Q: What does ωB97X-D3(BJ) give for the gas-phase protolysis Hf(N(CH3)2)3Cp + HCOOH → Hf(N(CH3)2)2(HCOO)Cp + HN(CH3)2?
A: The length of the first reactant's hafnium–nitrogen bond undergoing reaction is 2.05 Å, the Hf–N Mayer bond order in the first reactant (reacting bond) is 1.04, the Hf Hirshfeld charge (first reactant) is 0.63 e, the H–O bond length (reacting bond, second reactant) is 0.97 Å and the Mayer bond index for the H-O bond that reacts in the second reactant is 0.95.

Task: estimate the ωB97X-D3(BJ) result for the product complex of the gas-phase ligand exchange Hf(N(CH3)2)4 + Al(CH3)2Cl → Hf(N(CH3)2)3Cl + Al(N(CH3)2)(CH3)2 (singlet).
Answer: interatomic distance R(Hf-N) for the bond cleaved during the reaction 2.31 Å, Mayer bond order of the Hf–N bond broken in the reaction 0.54, interatomic distance R(Al-Cl) for the bond cleaved during the reaction 4.86 Å, Mayer bond order of the Al–Cl bond broken in the reaction 0.00, d(Hf–Cl) for the bond formed by the reaction 2.45 Å and Mayer bond order of the Hf–Cl bond formed in the reaction 0.99